Computed values

With r2SCAN, for the best-conducting or the mean polarisation, we obtain for LiCu2Sn (P63/mmc) (remark: above a zero of ε1 at 1.91 eV that is too damped to count) a ħω_p of the lowest plasmon (most conductive polarisation or polarisation average) of 13.86 eV. With r²SCAN, we obtain for tetragonal TiSi5N8 (I-4, #82) a D_calc of 3.55 g cm⁻³, a decomposition energy (negative if stable) of 165 meV atom⁻¹ and an energy of cohesion of 5.92 eV atom⁻¹.